{"formula": "AgInSTe", "sg": "I212121", "xc": "LAK", "computed smallest direct gap [eV]": 0.918}
{"formula": "ordered Sb2S1.5Te1.5", "sg": "C2/m", "case": "+1% (001) biaxial strain", "xc": "PBE+D3(BJ)", "longest distance from Sb to its first shell of neighbours [Å]": 3.060, "strain normal to the (001) plane [%]": -0.737}
{"formula": "Hf3SnO8", "sg": "Immm", "case": "constrained to the SnGe3O8 lattice", "xc": "DFT (PBEsol)", "mean electron effective mass [m_e]": 0.61}
{"formula": "L21 MnCo2Sb", "xc": "DFT (PBE)", "mean distance to the nearest neighbour [Å]": 2.606, "lattice constant a [Å]": 6.017, "mean distance from the Sb site to its 8 nearest neighbours [Å]": 2.606}
{"formula": "ordered Hg0.5Mg0.5S0.75Se0.25", "sg": "P3m1", "xc": "PET-OMat-S (machine-learned potential)", "shear modulus (Hill average) [GPa]": 16.90, "Young's modulus (Hill average) [GPa]": 45.53, "elastic constant C11 [GPa]": 73.62, "elastic constant C12 [GPa]": 41.42, "elastic constant C13 [GPa]": 33.81, "elastic constant C33 [GPa]": 80.79}
{"formula": "Sn3Ge3Si2", "sg": "P3m1", "xc": "PET-OMAD-S (machine-learned potential)", "formation energy [eV/atom]": 0.08}
{"formula": "PbTaNb2O6", "sg": "Amm2", "xc": "SCAN", "density of states within about 0.2 eV of the Fermi level [states/eV per atom]": 0.223}
{"formula": "AlGaInSb3", "sg": "Cm", "xc": "DFT (PBEsol)", "lowest optical phonon at the zone centre (negative if imaginary) [cm⁻¹]": 44.71}
{"formula": "CoFe3B4", "sg": "Imm2", "case": "uniaxially strained by +0.5% along [100]", "xc": "revPBE", "density of states within about 0.2 eV of the Fermi level [states/eV per atom]": 0.515, "spin polarisation near the Fermi level [%]": -58.00, "largest spin moment on one atom [μB]": 1.728}
{"formula": "AlIn2AsSb2", "sg": "Pm", "case": "+1% (010) biaxial strain", "xc": "DFT (PBE)", "volume [Å³/atom]": 32.4}
{"formula": "AuYRb2Cl6", "sg": "Fm-3m", "xc": "WC", "remark": "doubtful: it includes the strain energy of another functional's geometry", "formation energy [eV/atom]": -1.82}
{"formula": "AgCaAs", "sg": "P-62m", "case": "-0.8% (0001) biaxial strain", "xc": "DFT (PBE)", "energy relative to the unstrained cell [meV/atom]": 1.056, "mean in-plane stress, positive in tension [GPa]": -0.942}